DFT results

- Li2ZnGeS4 in I-42m: r2SCAN static dielectric constant ε_0 7.4
- BaMgTe2 in R3m: PBEsol+D3(BJ) calculated minimum direct band gap 1.713 eV
- Ti4C2SnP in P-6m2: r2SCAN phonon-limited in-plane resistivity ρ_ab at 300 K 15.22 micro-ohm cm, ρ_ph(300 K) along c 50.80 micro-ohm cm, λ_e-ph 0.178, mean free path l_e of conduction electrons at 300 K 12.56 nm
- NaAgCdSnO4 in I-4: GW (G0W0@r²SCAN) calculated minimum direct band gap 1.637 eV
- In2SnTe5 in P1: PBEsol volume per atom 37.5 Å³/atom
- CaAgCuSi2 in I-4m2, at 6 GPa: HISS volume per atom 16.7 Å³/atom
- MgSn5 in P-62m: r2SCAN volume per atom 25.9 Å³/atom
- TaRhPt in P63/mmc: PBEsol elastic tensor component C33 465.6 GPa, elastic tensor component C44 48.64 GPa, ħω_p (directional average) 3.002 eV, ω_p (basal plane) 2.962 eV, bare c-axis plasma frequency ω_p,c 3.081 eV, ρ × λ (directional average) 26.32 10⁻¹⁶ Ω m²